Computed values

formula; space group; system; theory; remark; result
CH2CHCHC/Ir(100); -; -; optB88-vdW//rev-vdW-DF2; the same calculation in rev-vdW-DF2 missed its lab check; formation energy relative to CH4(g) and H2(g) 3.07 eV
gaseous MoMe(CO)3; -; name: tricarbonyl(methyl)molybdenum; binary-encounter-Bethe (BEB) theory on G0W0 levels//ωB97X-D3(BJ); not checked against measurements; "σ_ion (total, electron impact, 8 eV) 0.0183 Å²; σ_ion (total, electron impact, 10 eV) 0.756 Å²; σ_ion (total, electron impact, 12 eV) 1.74 Å²; σ_ion (total, electron impact, 15 eV) 3.17 Å²; σ_ion (total, electron impact, 20 eV) 6.90 Å²; σ_ion (total, electron impact, 30 eV) 12.5 Å²"
Cu(100)-supported Sb3 cluster; -; lowest-energy isomer identified, without surface reaction; GGA-PBEsol; the same calculation in r2SCAN+rVV10 missed its lab check; "binding energy per atom relative to isolated adatoms (positive = bound) 0.04 eV; E_(N−1) + E_1 − E_N (adsorbed clusters and isolated adatom) -0.05 eV; cohesive energy per atom of the adsorbed cluster, including its bonding to the surface, vs. free atoms (positive = bound) 4.06 eV"
Ag diffusion along the coincidence interface of Cu(111) with two sheets of graphene; -; 12:13 interface supercell, layers twisted by 16.1°, graphene lattice strained -1.5% and -1.5%; rev-vdW-DF2; "the same calculation in r2SCAN missed its lab check; an idealized interface"; segregation energy from the energetically most favorable site in bulk copper (negative if exothermic) -0.46 eV
o-hafnium(IV) oxide; Pca21, no. 29; carbon dopant on an oxygen site neighboring a fluorine dopant on an oxygen site (C_O–F_O), charge +2, spin 1/2, on the O site with 3 Hf at a mean 2.10 Å and the O site with 3 Hf at a mean 2.10 Å, about C1 symmetry, nucleus: F with 3 Hf at 2.15 to 2.43 Å, part of the defect, 2.76 Å from the atom with the most spin; HSE; "the electron may be partly the host's own; in a test radical the isotropic part was over 25% off the all-electron value"; "smallest-magnitude principal value of the ¹⁹F hyperfine tensor 43.2 MHz; middle-magnitude ¹⁹F HFC tensor principal component 43.6 MHz; largest-magnitude principal value of the ¹⁹F hyperfine tensor 97.9 MHz; core contribution to the ¹⁹F Fermi-contact hyperfine coupling -10.1 MHz"
the reaction CH3CH* → CH2CH* + H* on Si/Ti-terminated C54-TiSi2(131) (axes a < b < c); -; -; harmonic transition-state theory on rev-vdW-DF2; this method missed its lab check on barriers; "base-10 logarithm of the forward reaction rate constant in s⁻¹ at 200 °C 7.1; base-10 logarithm of the forward reaction rate constant in s⁻¹ at 300 °C 8.1; base-10 logarithm of the forward reaction rate constant in s⁻¹ at 400 °C 8.8; log10 of the reverse rate coefficient in s⁻¹ per surface site at 300 °C, for unit coverages of the reacting species 9.2"
wurtzite GaN; P63mc; Mn on Ga's site next to O on N's site, charge +1, spin 2, about Cs symmetry, nucleus: Ga with 4 N at 1.94 to 1.95 Å, 3.11 Å from the atom with the most spin, mean of 2 alike; HSE; the isotropic part lacks core polarization; "gallium-69 contact hyperfine constant 13.7 MHz; ⁶⁹Ga anisotropic hyperfine parameter b (A∥ = a + 2b) 1.03 MHz"
hydroxylated anatase TiO2(001) surface with a terminal OH density of 4.7 nm⁻²; -; reaction O-H* + TiI4 → O-TiI3* + HI (first ligand exchange), lateral cell area of 1.28 nm²; r²SCAN+rVV10; not checked against measurements; "reaction energy ΔE, separated reactants → separated products -0.21 eV; energy of reaction from isolated reactants to isolated products, at the best site identified -0.57 eV; reaction energy from separated reactants to adsorbed products, before desorption -0.67 eV; E_des of the gaseous product 0.46 eV"
gallium monoarsenide (GaAs); -; sodium dopant on a gallium site (Na_Ga), charge -1, spin 1/2, about C3v symmetry, nucleus: Ga with 4 As at 2.41 to 2.47 Å, 6.71 Å from the atom with the most spin, mean of 3 alike; DD-PBE0 on HSE06 geometries; -; N↑ − N↓ in the atom's Voronoi cell 0.005 electrons
single-layer NbOCl2 with the NbOI2-type structure; -; ε = -2% along the M–O chain direction, halogen-bridged axis held fixed, relaxed from a polar initial structure; r²SCAN+rVV10; "not checked against measurements; it has no polar well"; "valence band maximum relative to the vacuum above (at 0.58 of the way from X to S) -6.361 eV; Y-valley conduction band edge E_c relative to the vacuum level on the upper side -5.307 eV"
amorphous InGaZnO_x (In/Ga/Zn molar ratio 2/3/1); -; "O atom (of a hydroxyl; neighbours Ga at 2.03 Å (which has 5 O), Ga at 2.05 Å (6 O), Ga at 2.28 Å (6 O); H at 0.978 Å; 0.98 Å from the defect) at interstitial H (charge +1; as a hydroxyl; nearest metals Ga at 2.4 Å, Ga at 2.5 Å, In at 2.7 Å, Ga at 2.9 Å and Ga at 3.0 Å)"; HSE06 ΔSCF on r²SCAN geometries; "a learned potential made the glass; without the cell's charged background, about 0.2 eV higher per unit of positive charge"; O 1s BE shift vs. mean O BE of the defect-free film 1.30 eV
bare Mo(110) surface; -; "band of the Mo-O stretch of O bonded to C and three Mo (the higher in wavenumber of 2 such; one mode per cell) at the reacting site before the step OMe* → H2C=O* + H* (earlier: OMe is adsorbed alone), A_cell = 1.1 nm²"; GGA-PBEsol; -; mean bond length ⟨r⟩ of the stretching bonds 2.118 Å